Simulation summary

Zr3Sc in Pm-3m was studied in LDA, where its mean Fermi velocity ⟨vF⟩ equals 3.282 10⁵ m/s.